Computed values

Calculations on WFe2Ir in P4/mmm with r2SCAN yield a Fermi-level density of states of 0.56 per eV per atom.

With r2SCAN, we obtain for La4Mg3Ni2 in P2/m a Fermi-level density of states of 0.96 per eV per atom.

With r2SCAN, we obtain for Pt8CuGa2 in C2/m a Fermi-level density of states of 0.74 per eV per atom.

With r2SCAN, we obtain for Rb2AgHg in P21/m a Fermi-level density of states of 0.41 per eV per atom.

Calculations on BiGe4Te5 in Immm with r2SCAN+rVV10 yield a Fermi-level density of states of 0.37 per eV per atom.

Calculations on SrPd3In2 in P63/mmc with r2SCAN yield a Fermi-level density of states of 0.43 per eV per atom.

With r2SCAN, we obtain for Sc6NiBi2 in P-62m a Fermi-level density of states of 0.65 per eV per atom.

With r2SCAN, we obtain for Zr3RuIr2Ga3 in P-62m a Fermi-level density of states of 0.54 per eV per atom.

Calculations on La2Ru2Ge in C2/c with r2SCAN yield a Fermi-level density of states of 0.35 per eV per atom.

Calculations on Ta8VGa2 in C2/m with r2SCAN yield a Fermi-level density of states of 0.80 per eV per atom.

With r2SCAN, we obtain for MnFe3 in P-6m2 a Fermi-level density of states of 0.81 per eV per atom.

Calculations on Ni2FeAl in I4/mmm with r2SCAN yield a Fermi-level density of states of 1.02 per eV per atom.

With r2SCAN, we obtain for PtAgAu2 in P4/mmm a Fermi-level density of states of 0.36 per eV per atom.

Calculations on TaRhAuZn in P4mm with r2SCAN yield a Fermi-level density of states of 0.41 per eV per atom.

With r2SCAN, we obtain for ZrRu3B2 in P6/mmm a Fermi-level density of states of 0.79 per eV per atom.

With r2SCAN, we obtain for Pd2IrS2 in Ibam a Fermi-level density of states of 0.35 per eV per atom.

Calculations on Ni3Nb(PO4)4 in Pm with r2SCAN+U yield a Fermi-level density of states of 0.093 per eV per atom.

Calculations on Y4CI5 in C2/m with r2SCAN+rVV10 yield a Fermi-level density of states of 0.44 per eV per atom.

Calculations on Y5Te in Cm with r2SCAN yield a Fermi-level density of states of 0.66 per eV per atom.

Calculations on Y6AgS5 in C2/m with r2SCAN yield a Fermi-level density of states of 0.39 per eV per atom.

With r2SCAN, we obtain for CaFe12B6 in R-3m a Fermi-level density of states of 0.51 per eV per atom.

Calculations on FeNi4Al5 in P4/mmm with r2SCAN yield a Fermi-level density of states of 0.40 per eV per atom.

With r2SCAN, we obtain for Pd7Cu4Zn in P-3m1 a Fermi-level density of states of 0.38 per eV per atom.

Calculations on Ti3CoAl3Si2 in P-62m with r2SCAN yield a Fermi-level density of states of 0.52 per eV per atom.